Calculations on rhombohedral ordered Mg₀.₄Cd₀.₆S₀.₈Se₀.₂ in R3m ((101̄0) plane strained biaxially by +0.75%) with HSE06 yield a calculated band gap of 2.04 eV.
With MACE-MPA-0 (machine-learned potential), we obtain for rhombohedral AuNb₂C in R3̄m a modulus of rigidity (Hill average) of 56.62 GPa, a polycrystalline Young's modulus (Hill) of 148.9 GPa, an elastic stiffness c11 of 221.7 GPa, an elastic stiffness c12 of 87.64 GPa, an elastic stiffness c13 of 96.28 GPa and an elastic stiffness c33 of 205.3 GPa.